Calculated properties

SrCu5Al7 (space group Imm2), (010) surface | r2SCAN meta-GGA | E_surf: 1.2 J/m2
Ho2Al2Ge3 (space group C2/m), (10-1) surface | r2SCAN meta-GGA | E_surf: 0.8 J/m2